According to r²SCAN, cleavage along a (100) plane doped with Cr at Mo sites in molybdenum (Mo) [Im-3m, cubic] (2.52 Cr per nm² or 1 per 4 primitive cells of the plane, neutral cell, cut between atomic planes 1.58 Å apart) (remark: this method missed its lab check; r2SCAN probably overstates the clean faces' magnetism) has a change in relaxed work of separation per Cr atom (bulk-to-surface segregation energy, negative if embrittling) of -0.98 eV and a relative change in relaxed W_sep vs. the pure crystal of -5.8 %. According to PBEsol on rescaled r²SCAN geometries, cleavage along a (100) plane doped with Cr at Ti sites in titanium nitride (TiN) [Fm-3m, cubic] (2.79 Cr per nm² or 1 per 4 primitive cells of the plane, neutral cell, cut between atomic planes 2.12 Å apart, with Ti and N outermost on both sides) (remark: not checked against measurements) has a change in relaxed work of separation per Cr atom (bulk-to-surface segregation energy, negative if embrittling) of 0.05 eV, a relative change in relaxed W_sep vs. the pure crystal of 0.8 % and a relaxed work of separation W_sep (both surfaces combined) of 3.00 J/m^2.